First-principles data

PtIr3 in R-3m, (11-20)-oriented surface, slab thickness = 4.1 Å by HSE03 (remark: doubtful: it includes the strain energy of another functional's geometry) → surface energy 2.8 J/m2
MoNb2TaS8 in Pmm2, Va_S^{0} (site 3 of 4), pure-element reservoirs, 24-atom supercell by r²SCAN+D3(BJ) → defect formation energy 3.4 eV
SiSn in P2/m, neutral Sn interstitial, 24-atom cell by vdW-DF2 → density of states within about 0.4 eV of the Fermi level 0.368 states/eV per atom
TaSr3LiO6 in R-3c, Va_Ta^{0}, 44-atom simulation cell by TASK → computed widest gap near the Fermi level 4.816 eV, computed gap between filled and empty levels 0.000 eV
CrTi3C4 in R-3m, Va_C^{0} (next to 6 Ti), pure-element reservoirs, 32-atom supercell by HSE (remark: doubtful: it includes the strain energy of another functional's geometry) → defect formation energy 0.9 eV
AuTi4SbN2 in P-6m2 by OFR2 → density of states within about 0.4 eV of the Fermi level 0.704 states/eV per atom
LaInZnTe3 in P21/m by HSE → mean electron mass 0.24 m_e
MoSi2O6 in C2/c, (001) surface, 9.7 Å film by SCAN+rVV10 (remark: doubtful: it includes the strain energy of another functional's geometry) → surface energy 2.0 J/m2
PdCs2H4 in P42/mnm, H_i^{0}, pure-element reservoirs, 28-atom supercell by HSE → defect formation energy 1.0 eV
GaIrBa2N in P4/mmm, O_N, doped with 25% oxygen by TM (remark: doubtful: the cells may differ in a second way, such as a distortion that only some of them made, so their differences needn't come from the stated change) → density of states within about 0.4 eV of the Fermi level 0.576 states/eV per atom
NbTi4N4 in I4/m, (1 0 0)-oriented surface, slab thickness = 10.0 Å by HSE03 → work function 2.8 eV
Zn4Sc2YMg in R-3m, (10-10)-oriented surface, slab thickness = 4.1 Å by HSE (remark: doubtful: it includes the strain energy of another functional's geometry) → surface energy 1.3 J/m2
Pd3Pt in P-6m2, (11-20)-oriented surface, slab thickness = 4.1 Å by GGA-PBEsol → work function 5.0 eV
InLu3S6 in R-3 by MACE-MPA-0 (machine-learned potential) → highest zone-centre vibration of the computed cell 327.5 cm⁻¹
ZnCdMg2O4 in I-42m by GGA-PBEsol → mean electron mass 0.23 m_e
Li2BaAs2 in I4/mmm, (100) surface, 13.5 Å film by PBEsol+D3 → ionization energy 2.9 eV